Compound  Space group  System  Method  Result  experiment
LaLiSTe  R-3m  +1.5% biaxial strain in the (10-10) plane, other dimensions held  HSE12s  calculated VBM–CBM gap 2.80 eV  -
hexagonal MoHfSi  P-62m  with the lattice vectors of TaMoSi  HSE06 hybrid DFT  calculated VBM–CBM gap 0.00 eV  -
tetragonal ZnSe  P4₂/mnm  -  r2SCAN meta-GGA  polarization-averaged long-wavelength refractive index 2.455; refractive index difference n_e − n_o 0.008  ZnSe (F-43m): refractive index 2.4 (infrared)
trigonal Sn₃HfSSe₇  P3m1  (0001) biaxial strain, ε = +1.2%  rVV10  lowest zone-center optical phonon frequency (negative if imaginary) 14.94 cm^-1  -